When FeCoPt2 (Cmmm, orthorhombic) is calculated with MACE-MPA-0 (machine-learned potential), the isotropic shear modulus μ (Hill approximation) is 97.95 GPa, the Young's modulus E in the Hill approximation is 255.8 GPa and the Hill-averaged Poisson ratio is 0.306.